Relaxed structures from a DFT study of interstitial O near the interface of SiO2 on Si(001) (model 2)

They can include metastable forms and reference structures, such as a clean host or a free molecule. Learned potentials proposed many of the starting structures, and made any amorphous part.

A periodic cell (H6O85Si167, charge -1, net moment 1 μB), relaxed in r2SCAN:
258
Lattice="12.1738 0 0 0 12.1738 0 0.0833 -0.0539 29.9199" pbc="T T T"
H 12.114 8.163 0.048
Si 9.06 6.952 0.213
Si 7.039 10.749 0.509
Si 4.096 5.224 0.664
O 7.849 7.943 0.668
Si 0.947 0.405 0.812
O 8.588 5.593 0.963
Si 10.021 3.012 1.07
O 3.841 6.775 1.057
Si 11.156 7.753 1.088
H 3.514 1.228 1.209
Si 0.003 4.1 1.175
O 2.052 11.418 1.155
Si 4.901 1.759 1.253
Si 10.922 11.633 1.253
Si 7.314 8.859 1.931
O 2.98 9.087 1.892
Si 6.155 0.04 2.204
Si 8.723 4.592 2.247
Si 1.12 2.346 2.278
Si 4.725 3.76 2.388
Si 3.534 7.633 2.409
Si 9.915 1.145 2.46
Si 12.042 6.056 2.451
Si 10.997 9.65 2.466
Si 2.517 10.554 2.461
Si 6.728 4.27 3.546
Si 5.584 7.996 3.499
Si 7.928 0.654 3.629
Si 9.03 9.186 3.618
Si 4.36 11.488 3.613
Si 2.938 3.003 3.68
Si 1.784 6.664 3.699
Si 10.272 5.453 3.826
Si 0.635 10.216 3.831
Si 11.637 1.813 3.857
Si 6.122 6.127 4.899
Si 3.667 1.156 4.968
Si 7.303 2.469 4.989
Si 9.634 7.347 5.043
Si 4.931 9.703 5.015
Si 8.489 10.99 5.016
Si 2.381 4.833 5.055
Si 0.041 12.108 5.119
Si 10.966 3.647 5.157
Si 1.216 8.42 5.167
Si 5.478 1.823 6.345
Si 4.282 5.476 6.309
Si 1.886 0.558 6.414
Si 9.105 3.029 6.426
Si 7.851 6.701 6.405
Si 11.494 7.883 6.434
Si 3.096 9.085 6.404
Si 6.699 10.354 6.402
Si 10.331 11.537 6.401
Si 0.608 4.265 6.489
Si 6.086 0.006 7.736
Si 4.875 3.654 7.714
Si 3.672 7.266 7.75
Si 9.732 1.188 7.762
Si 1.244 2.393 7.772
Si 8.493 4.869 7.765
Si 12.133 6.085 7.82
Si 7.274 8.528 7.77
Si 10.931 9.725 7.781
Si 2.473 10.914 7.772
Si 7.912 0.579 9.11
Si 11.577 1.773 9.119
Si 3.061 3.033 9.116
Si 6.68 4.245 9.125
Si 1.824 6.71 9.124
Si 5.458 7.913 9.134
Si 9.102 9.117 9.127
Si 0.614 10.328 9.116
Si 4.283 11.567 9.12
Si 10.31 5.458 9.157
Si 3.66 1.199 10.493
Si 7.281 2.385 10.467
Si 10.936 3.595 10.465
Si 2.434 4.869 10.459
Si 6.092 6.094 10.478
Si 9.717 7.314 10.494
Si 1.217 8.531 10.509
Si 4.862 9.752 10.492
Si 8.517 10.943 10.493
Si 12.187 12.129 10.512
Si 9.11 2.957 11.817
Si 0.593 4.245 11.79
Si 4.265 5.479 11.819
Si 6.687 10.364 11.845
Si 1.851 0.563 11.877
Si 5.476 1.787 11.869
Si 7.902 6.726 11.857
Si 11.536 7.935 11.858
Si 3.036 9.183 11.869
Si 10.354 11.501 11.873
Si 1.239 2.438 13.143
Si 8.493 4.82 13.099
Si 12.113 6.064 13.132
Si 3.679 7.332 13.144
Si 9.704 1.133 13.214
Si 4.894 3.654 13.177
Si 7.341 8.597 13.225
Si 10.97 9.719 13.326
Si 6.023 12.122 13.267
Si 2.422 10.943 13.353
Si 1.79 6.733 14.379
Si 11.59 1.792 14.457
Si 3.073 3.035 14.503
Si 6.73 4.263 14.532
Si 10.264 5.422 14.472
Si 5.506 7.959 14.517
Si 7.862 0.512 14.598
Si 9.126 9.162 14.709
Si 0.589 10.346 14.769
Si 4.256 11.5 14.757
Si 2.534 4.978 15.693
Si 10.959 3.594 15.789
Si 6.34 6.199 15.819
Si 7.386 2.434 15.852
Si 9.393 7.109 15.877
Si 12.142 0.143 16.025
Si 3.654 1.283 15.969
Si 1.146 8.345 15.97
Si 4.848 9.569 16.125
Si 8.478 10.983 16.16
O 7.858 6.647 16.435
Si 0.604 4.478 16.955
Si 4.21 6.03 17.033
Si 11.477 7.287 17.137
Si 5.553 1.986 17.207
Si 9.332 2.592 17.191
Si 10.091 0.27 17.253
Si 3.192 8.218 17.293
Si 1.784 0.911 17.358
Si 6.74 9.964 17.546
O 12.116 5.851 17.599
O 5.307 3.339 18.077
H 2.163 11.949 18.237
O 6.003 0.852 18.269
Si 1.45 3.005 18.528
O 11.331 8.082 18.536
O 9.089 3.349 18.646
Si 4.264 4.406 18.71
O 2.946 8.511 18.891
O 2.886 3.606 19.041
Si 6.016 11.606 19.033
O 9.916 10.169 19.184
Si 7.275 8.397 19.348
O 6.229 7.141 19.446
O 8.829 7.855 19.413
Si 10.493 11.664 19.412
Si 10.24 8.645 19.567
O 4.532 11.357 19.64
O 0.461 2.951 19.808
O 12.07 11.711 19.84
O 4.88 4.951 20.098
Si 8.864 3.211 20.254
O 7.077 11.689 20.256
O 7.864 1.977 20.543
Si 2.903 8.318 20.506
Si 5.385 6.391 20.64
H 7.049 9.202 20.567
O 9.649 0.084 20.661
O 2.344 0.053 20.812
O 10.287 2.882 20.943
O 8.202 4.513 20.94
Si 8.116 0.462 21.049
O 4.063 7.278 20.974
O 1.417 7.875 20.962
O 10.967 8.657 20.996
Si 3.651 11.261 20.994
Si 11.867 2.757 21.213
O 3.185 9.737 21.196
Si 0.762 12.116 21.169
O 0.157 1.312 21.769
Si 12.179 7.903 21.766
O 6.351 6.08 21.895
O 11.675 6.375 21.87
O 0.073 3.847 22.317
Si 7.363 4.872 22.308
O 0.657 10.96 22.259
O 4.563 11.645 22.257
H 7.934 0.316 22.492
O 6.542 3.564 22.8
Si 12.021 5.283 23.001
O 0.118 8.65 23.206
O 8.396 5.241 23.487
O 4.97 1.634 23.555
Si 12.231 10.237 23.561
O 1.228 5.747 23.673
Si 4.614 0.079 23.757
O 10.73 10.807 23.768
Si 6.076 2.681 24.075
O 10.906 5.307 24.151
O 7.534 7.671 24.312
O 3.158 12.009 24.427
Si 9.451 4.85 24.65
O 7.338 1.894 24.747
O 8.233 10.713 24.737
O 5.771 11.651 24.684
O 9.551 3.233 24.809
O 0.977 10.569 24.85
O 5.886 6.066 24.928
O 3.32 5.322 25.013
Si 9.75 11.147 25.014
O 9.686 0.594 25.225
O 5.342 3.587 25.176
Si 1.731 5.388 25.156
O 6.112 9.19 25.172
Si 8.809 1.948 25.435
Si 6.767 10.603 25.4
O 1.143 3.911 25.544
Si 4.806 5.074 25.544
Si 6.334 7.573 25.521
Si 2.426 11.001 25.462
O 3.33 9.704 25.716
O 9.141 5.542 26.074
O 1.224 6.552 26.162
O 10.36 10.229 26.204
O 4.811 7.642 26.426
O 0.511 1.539 26.814
O 2.945 2.327 26.768
Si 1.436 2.893 26.773
O 7.289 7.322 26.88
O 2.205 11.712 26.896
O 8.655 2.19 27.028
H 3.726 2.825 27.028
Si 3.887 8.811 26.967
O 6.889 10.899 27.014
O 4.7 5.06 27.165
Si 8.226 6.101 27.293
Si 1.172 7.433 27.52
O 12.105 8.527 27.466
Si 11.186 9.881 27.54
Si 0.967 0.216 27.669
O 2.56 8.231 27.737
O 7.321 4.827 27.794
O 12.055 11.211 27.866
O 4.667 9.806 28.029
O 5.521 2.874 28.112
O 1.089 3.759 28.085
Si 5.8 4.48 28.175
Si 5.868 10.854 28.295
O 5.283 0.215 28.385
O 9.398 0.149 28.485
Si 8.827 1.663 28.526
O 9.167 6.589 28.542
O 1.004 6.335 28.733
O 10.059 9.769 28.734
Si 5.806 1.597 29.061
O 1.308 0.743 29.173
O 7.415 1.568 29.302
Si 1.316 4.817 29.261
O 9.748 2.672 29.399
Si 9.436 11.071 29.549
O 5.496 5.082 29.644
O 2.872 4.676 29.759

A periodic cell (H6O85Si167, charge -1, net moment 1 μB), relaxed in r2SCAN:
258
Lattice="12.1738 0 0 0 12.1738 0 0.0833 -0.0539 29.9199" pbc="T T T"
H 12.163 8.235 0.084
Si 9.092 6.971 0.194
Si 6.994 10.755 0.496
Si 4.108 5.272 0.63
O 7.876 7.956 0.652
Si 0.922 0.398 0.799
O 8.625 5.608 0.939
H 3.515 1.234 1.117
Si 10.056 3.035 1.089
O 3.906 6.799 1.102
Si 11.182 7.782 1.085
Si 4.903 1.762 1.184
Si 0.023 4.126 1.202
O 2.035 11.43 1.168
Si 10.896 11.652 1.261
Si 7.321 8.868 1.915
O 2.983 9.102 1.911
Si 6.136 0.055 2.185
Si 8.733 4.614 2.234
Si 1.124 2.347 2.268
Si 4.728 3.764 2.332
Si 3.551 7.657 2.432
Si 9.916 1.169 2.476
Si 12.053 6.086 2.463
Si 10.989 9.668 2.472
Si 2.51 10.568 2.466
Si 6.723 4.282 3.517
Si 5.6 8.018 3.51
Si 7.917 0.669 3.616
Si 9.025 9.198 3.616
Si 4.356 11.508 3.612
Si 2.954 3.011 3.655
Si 1.795 6.682 3.709
Si 10.275 5.474 3.824
Si 0.631 10.23 3.836
Si 11.648 1.826 3.861
Si 6.126 6.133 4.891
Si 3.672 1.175 4.966
Si 7.302 2.487 4.976
Si 2.392 4.838 5.043
Si 9.634 7.362 5.046
Si 4.941 9.727 5.017
Si 8.485 11.007 5.009
Si 0.045 12.121 5.125
Si 10.973 3.664 5.153
Si 1.219 8.435 5.173
Si 5.484 1.838 6.343
Si 4.288 5.484 6.304
Si 1.893 0.572 6.414
Si 9.108 3.039 6.415
Si 7.852 6.707 6.403
Si 11.497 7.893 6.436
Si 3.103 9.101 6.404
Si 6.704 10.37 6.406
Si 10.33 11.549 6.398
Si 0.619 4.274 6.483
Si 6.093 0.021 7.738
Si 4.881 3.665 7.715
Si 3.678 7.275 7.745
Si 9.734 1.201 7.759
Si 1.249 2.403 7.772
Si 8.5 4.876 7.762
Si 12.142 6.092 7.818
Si 7.277 8.536 7.768
Si 10.934 9.737 7.78
Si 2.481 10.927 7.774
Si 7.919 0.589 9.113
Si 11.582 1.781 9.118
Si 3.068 3.041 9.117
Si 6.688 4.252 9.125
Si 1.832 6.716 9.123
Si 5.463 7.92 9.134
Si 9.107 9.123 9.126
Si 0.619 10.337 9.115
Si 4.29 11.577 9.123
Si 10.319 5.461 9.155
Si 3.667 1.207 10.498
Si 7.287 2.393 10.47
Si 10.943 3.6 10.468
Si 2.441 4.875 10.461
Si 6.1 6.101 10.477
Si 9.727 7.318 10.491
Si 1.223 8.538 10.508
Si 4.869 9.761 10.494
Si 8.525 10.949 10.493
Si 12.193 12.137 10.513
Si 9.117 2.959 11.819
Si 0.601 4.248 11.795
Si 4.276 5.481 11.819
Si 6.696 10.37 11.848
Si 1.857 0.568 11.88
Si 5.485 1.792 11.874
Si 7.913 6.73 11.855
Si 11.544 7.938 11.858
Si 3.042 9.186 11.87
Si 10.362 11.505 11.876
Si 8.501 4.824 13.096
Si 12.123 6.068 13.137
Si 3.689 7.333 13.143
Si 9.71 1.135 13.22
Si 1.245 2.439 13.151
Si 4.902 3.657 13.184
Si 7.352 8.6 13.224
Si 10.979 9.721 13.329
Si 6.038 12.127 13.273
Si 2.429 10.945 13.354
Si 1.805 6.732 14.384
Si 11.594 1.792 14.466
Si 3.08 3.035 14.51
Si 6.744 4.263 14.534
Si 10.271 5.42 14.472
Si 5.519 7.955 14.514
Si 7.873 0.515 14.614
Si 9.135 9.165 14.713
Si 0.598 10.345 14.773
Si 4.268 11.497 14.755
Si 2.537 4.976 15.705
Si 10.966 3.596 15.796
Si 6.353 6.197 15.82
Si 7.405 2.444 15.866
Si 9.403 7.108 15.873
Si 12.141 0.138 16.033
Si 3.666 1.276 15.968
Si 1.167 8.345 15.974
Si 4.864 9.564 16.12
Si 8.486 10.978 16.177
O 7.868 6.649 16.439
Si 0.602 4.484 16.972
Si 4.223 6.023 17.04
Si 11.489 7.294 17.123
Si 5.567 1.978 17.202
Si 9.353 2.599 17.217
Si 10.101 0.26 17.289
Si 1.792 0.905 17.347
Si 3.22 8.219 17.297
O 12.119 5.861 17.616
Si 6.745 9.942 17.561
O 5.303 3.314 18.095
O 6.048 0.831 18.239
H 2.15 11.948 18.24
Si 1.449 2.985 18.524
O 11.335 8.133 18.497
O 9.145 3.382 18.67
Si 4.26 4.389 18.711
O 3.031 8.534 18.901
O 2.878 3.598 19.044
Si 6.016 11.601 19.03
O 9.84 10.142 19.233
O 8.841 7.793 19.389
Si 7.292 8.358 19.355
O 6.258 7.098 19.516
Si 10.458 11.623 19.456
Si 10.232 8.619 19.553
O 4.514 11.397 19.611
O 0.469 2.867 19.807
O 12.024 11.601 19.915
O 4.867 4.919 20.11
Si 8.908 3.206 20.273
O 7.047 11.694 20.28
O 7.888 1.977 20.494
Si 2.961 8.337 20.513
H 7.108 9.179 20.574
O 9.623 0.063 20.701
Si 5.381 6.342 20.677
O 2.293 0.002 20.771
O 1.452 7.941 20.928
O 10.318 2.873 20.985
O 8.251 4.488 21.017
O 4.074 7.254 21.004
O 10.963 8.59 20.978
Si 3.645 11.29 20.971
Si 8.091 0.474 21.055
Si 11.901 2.708 21.229
O 3.292 9.739 21.222
Si 0.737 12.045 21.214
Si 12.212 7.87 21.719
O 0.14 1.254 21.796
O 11.802 6.312 21.767
O 6.307 5.965 21.956
O 4.514 11.809 22.212
O 0.178 3.802 22.308
Si 7.334 4.757 22.348
O 0.71 10.926 22.35
H 7.888 0.378 22.5
O 6.581 3.37 22.756
Si 12.06 5.249 22.949
O 0.104 8.573 23.179
O 8.229 5.197 23.632
Si 0.094 10.141 23.615
Si 4.568 -0.021 23.793
O 4.924 1.556 23.845
O 1.17 5.764 23.752
O 10.774 10.737 23.829
O 10.81 5.277 23.949
Si 6.087 2.63 24.125
O 5.728 11.347 24.538
O 3.158 11.754 24.462
Si 9.457 4.747 24.607
O 9.568 3.133 24.66
O 8.22 10.768 24.691
O 6.555 8.865 24.809
O 7.322 1.858 24.86
O 5.615 6.412 24.903
O 1.012 10.337 24.925
Si 9.743 11.126 25.017
O 5.473 3.789 25.051
O 3.24 5.277 25.095
O 9.722 0.568 25.225
Si 1.651 5.447 25.256
Si 6.77 10.391 25.286
Si 8.847 1.912 25.431
Si 4.774 5.169 25.493
Si 2.456 10.779 25.569
O 1.001 3.996 25.659
Si 6.208 7.638 25.794
O 3.379 9.521 25.946
O 9.331 5.327 26.112
O 1.228 6.682 26.21
O 10.198 10.198 26.246
O 7.573 7.165 26.534
O 2.926 2.421 26.632
O 0.493 1.522 26.817
Si 1.392 2.898 26.802
O 5.223 8.145 26.908
O 6.662 10.577 26.914
O 2.172 11.674 26.888
O 8.795 2.253 27.009
O 4.85 5.205 27.1
H 3.662 2.762 27.15
Si 8.376 5.981 27.249
Si 3.732 8.743 27.43
O 11.751 8.393 27.47
Si 0.918 0.159 27.642
Si 0.996 7.534 27.593
Si 11.045 9.851 27.567
O 7.382 4.809 27.796
O 11.983 11.162 27.809
O 2.006 8.767 27.89
O 5.463 2.928 28.048
Si 5.836 4.518 28.147
O 3.487 7.239 28.103
O 5.467 0.267 28.243
O 1.125 3.691 28.176
Si 5.771 10.818 28.287
O 4.392 9.988 28.364
O 9.31 0.185 28.506
Si 8.87 1.741 28.525
O 9.194 6.593 28.517
O 0.869 6.325 28.725
O 9.944 9.808 28.787
Si 5.844 1.653 28.992
O 1.258 0.685 29.148
O 7.438 1.794 29.267
Si 1.299 4.849 29.272
O 9.84 2.691 29.405
O 5.513 5.108 29.611
Si 9.361 11.123 29.592
O 2.862 4.75 29.757

A periodic cell (H6O85Si167, charge -1, net moment 1 μB), relaxed in r2SCAN:
258
Lattice="12.1738 0 0 0 12.1738 0 0.0833 -0.0539 29.9199" pbc="T T T"
H 12.138 8.162 0.068
Si 9.098 6.929 0.266
Si 6.987 10.736 0.444
O 7.916 8.019 0.546
Si 4.095 5.233 0.666
Si 0.904 0.388 0.791
Si 10.016 3.031 1.055
O 3.864 6.785 1.06
Si 11.185 7.75 1.113
O 2.018 11.407 1.134
H 3.503 1.198 1.171
Si 4.893 1.725 1.224
Si 0.004 4.096 1.184
O 8.494 5.722 1.162
Si 10.879 11.63 1.233
Si 7.325 8.853 1.857
O 2.97 9.082 1.889
Si 6.146 0.015 2.178
Si 1.11 2.325 2.269
Si 8.712 4.574 2.294
Si 4.717 3.732 2.366
Si 3.54 7.636 2.412
Si 2.502 10.554 2.442
Si 9.902 1.158 2.452
Si 12.052 6.042 2.472
Si 10.991 9.657 2.466
Si 5.605 7.982 3.473
Si 7.917 0.637 3.612
Si 6.711 4.228 3.56
Si 9.018 9.165 3.59
Si 4.354 11.476 3.595
Si 2.935 2.983 3.67
Si 1.797 6.654 3.705
Si 0.633 10.213 3.827
Si 11.632 1.798 3.854
Si 10.287 5.419 3.851
Si 6.121 6.111 4.889
Si 3.668 1.141 4.963
Si 7.294 2.436 4.997
Si 9.631 7.332 5.033
Si 4.94 9.69 4.994
Si 8.486 10.97 4.997
Si 2.388 4.816 5.052
Si 0.04 12.097 5.119
Si 10.98 3.622 5.176
Si 1.217 8.414 5.162
Si 4.287 5.464 6.307
Si 1.887 0.548 6.412
Si 5.472 1.803 6.353
Si 9.103 3.01 6.426
Si 7.85 6.688 6.398
Si 11.493 7.873 6.425
Si 3.104 9.075 6.392
Si 6.699 10.344 6.391
Si 10.326 11.523 6.392
Si 0.621 4.25 6.497
Si 6.088 -0.011 7.739
Si 4.88 3.643 7.715
Si 3.675 7.257 7.744
Si 9.733 1.173 7.762
Si 1.254 2.38 7.778
Si 8.496 4.857 7.76
Si 12.137 6.077 7.816
Si 7.275 8.518 7.762
Si 10.933 9.715 7.776
Si 2.48 10.903 7.767
Si 7.914 0.569 9.112
Si 11.581 1.763 9.118
Si 3.068 3.025 9.121
Si 6.686 4.236 9.126
Si 1.828 6.705 9.122
Si 5.461 7.905 9.131
Si 9.103 9.109 9.123
Si 0.618 10.32 9.111
Si 4.285 11.555 9.122
Si 10.314 5.45 9.153
Si 3.669 1.191 10.496
Si 7.288 2.378 10.469
Si 10.942 3.589 10.464
Si 2.44 4.865 10.459
Si 6.098 6.089 10.477
Si 9.723 7.308 10.492
Si 1.223 8.527 10.509
Si 4.866 9.744 10.495
Si 8.523 10.934 10.494
Si 12.194 12.122 10.512
Si 9.117 2.953 11.818
Si 0.599 4.243 11.791
Si 4.271 5.477 11.819
Si 6.691 10.36 11.848
Si 1.858 0.559 11.879
Si 5.483 1.784 11.873
Si 7.908 6.723 11.857
Si 11.542 7.933 11.858
Si 3.04 9.18 11.873
Si 10.362 11.495 11.874
Si 1.248 2.437 13.144
Si 8.502 4.819 13.099
Si 12.124 6.065 13.135
Si 3.687 7.33 13.148
Si 9.714 1.13 13.216
Si 4.901 3.653 13.179
Si 7.348 8.595 13.226
Si 10.979 9.717 13.331
Si 6.031 12.121 13.271
Si 2.43 10.942 13.358
Si 1.801 6.734 14.387
Si 11.601 1.79 14.459
Si 3.079 3.04 14.507
Si 6.737 4.265 14.532
Si 10.274 5.423 14.473
Si 5.513 7.961 14.521
Si 7.871 0.514 14.601
Si 9.133 9.164 14.713
Si 0.598 10.348 14.777
Si 4.264 11.504 14.765
Si 2.544 4.981 15.705
Si 10.977 3.597 15.787
Si 6.35 6.202 15.822
Si 7.397 2.44 15.852
Si 9.403 7.111 15.878
Si 12.151 0.147 16.036
Si 3.661 1.292 15.976
Si 1.162 8.348 15.978
Si 4.859 9.572 16.131
Si 8.485 10.987 16.166
O 7.868 6.648 16.436
Si 0.613 4.481 16.97
Si 4.223 6.04 17.043
Si 11.489 7.292 17.136
Si 5.565 1.996 17.209
Si 9.347 2.605 17.186
Si 10.096 0.278 17.259
Si 3.208 8.229 17.314
Si 1.794 0.919 17.371
O 12.12 5.855 17.606
Si 6.748 9.972 17.554
O 5.336 3.352 18.081
H 2.177 11.955 18.244
O 6.009 0.856 18.264
Si 1.472 3.015 18.549
O 11.346 8.102 18.527
O 9.124 3.386 18.634
Si 4.292 4.417 18.718
O 2.982 8.532 18.913
O 2.916 3.613 19.042
Si 6.02 11.617 19.04
O 9.929 10.18 19.2
O 8.85 7.862 19.413
Si 7.296 8.412 19.358
Si 10.495 11.68 19.423
O 6.257 7.152 19.475
Si 10.26 8.655 19.567
O 4.539 11.37 19.649
O 12.074 11.741 19.836
O 0.513 2.979 19.852
O 4.908 4.962 20.108
Si 8.901 3.227 20.241
O 7.09 11.71 20.253
O 7.889 2 20.502
Si 2.938 8.344 20.532
H 7.084 9.222 20.577
O 9.654 0.097 20.674
Si 5.405 6.401 20.66
O 2.345 0.052 20.817
O 10.318 2.883 20.929
Si 8.12 0.492 21.046
O 8.265 4.533 20.955
O 4.085 7.285 20.994
O 1.447 7.894 20.975
O 10.988 8.648 20.993
Si 3.674 11.291 21.02
Si 11.891 2.763 21.238
O 3.226 9.759 21.229
Si 0.767 12.119 21.174
O 0.172 1.316 21.789
Si 12.204 7.904 21.767
O 6.372 6.072 21.92
O 11.704 6.373 21.871
O 0.633 10.949 22.246
Si 7.384 4.85 22.301
O 4.582 11.755 22.251
O 0.063 3.845 22.364
H 7.922 0.38 22.488
O 6.574 3.516 22.732
Si 12.024 5.295 23.022
O 0.122 8.643 23.212
O 8.344 5.247 23.547
Si 12.196 10.234 23.548
O 4.919 1.685 23.652
O 1.235 5.765 23.689
O 10.682 10.76 23.73
Si 4.635 0.091 23.798
Si 6.096 2.694 24.053
O 5.585 9.535 24.059
O 10.88 5.344 24.153
O 3.143 11.976 24.4
O 8.135 10.772 24.581
O 7.35 1.926 24.739
O 9.594 3.192 24.74
Si 9.451 4.804 24.652
O 5.781 11.708 24.749
O 0.926 10.592 24.843
Si 9.642 11.105 24.936
O 5.848 6.322 25.038
O 5.479 3.75 25.099
O 3.342 5.385 25.074
Si 6.647 10.262 25.108
O 9.678 0.555 25.181
Si 1.741 5.434 25.176
O 7.175 8.632 25.333
Si 8.832 1.917 25.391
Si 4.854 5.155 25.538
Si 2.373 11.032 25.451
O 1.12 3.975 25.564
O 3.217 9.717 25.829
Si 6.275 7.54 26.04
O 9.116 5.429 26.116
O 1.228 6.613 26.161
O 10.227 10.185 26.153
O 2.956 2.415 26.63
O 0.466 1.595 26.791
Si 1.434 2.919 26.756
O 4.889 7.978 26.758
O 6.548 10.518 26.825
O 2.142 11.783 26.866
O 8.731 2.2 26.982
H 3.689 2.657 27.209
O 4.848 5.173 27.159
O 7.218 6.973 27.237
Si 3.729 8.993 27.181
O 12.022 8.541 27.444
Si 8.296 5.817 27.458
Si 1.082 7.449 27.54
Si 11.09 9.898 27.478
Si 0.88 0.247 27.625
O 11.957 11.244 27.759
O 7.404 4.531 27.936
O 2.458 8.242 27.859
O 5.338 2.88 28.118
O 1.133 3.731 28.11
O 5.421 0.263 28.24
Si 5.811 4.438 28.207
Si 5.784 10.839 28.197
O 4.368 10.027 28.268
O 9.292 0.161 28.485
Si 8.825 1.711 28.497
O 9.283 6.333 28.65
O 0.901 6.309 28.709
O 10.002 9.788 28.706
Si 5.804 1.613 29.028
O 1.227 0.727 29.146
O 7.403 1.755 29.26
Si 1.298 4.819 29.266
O 9.797 2.67 29.376
Si 9.37 11.075 29.536
O 2.864 4.737 29.743
O 5.505 5.081 29.655
